First-principles data

Immm Sr2PdO3(001) on F-43m GaAs(111)B by r2SCAN+rVV10 with HSE06 band edges → valence band step from GaAs to Sr2PdO3 -0.972 eV, conduction band step from GaAs to Sr2PdO3 -0.247 eV
PbSe(100) [Fm-3m] with an InI(010) [Cmcm] overlayer by r2SCAN+rVV10 with HSE06 band edges → valence band step from PbSe to InI -0.0827 eV, conduction band step from PbSe to InI 1.02 eV
Cu3AsS4(110) [Pmn2_1] with a ZnSiN2(100) [Pna2_1] overlayer by r2SCAN+rVV10 with HSE06 band edges → valence band step from Cu3AsS4 to ZnSiN2 -1.10 eV, conduction band step from Cu3AsS4 to ZnSiN2 2.81 eV
Pmn21 Cu2ZnSiS4(010) on R-3m CdCN2(11-20) by r2SCAN+rVV10 with HSE06 band edges → valence band step from CdCN2 to Cu2ZnSiS4 0.701 eV, conduction band step from CdCN2 to Cu2ZnSiS4 -0.196 eV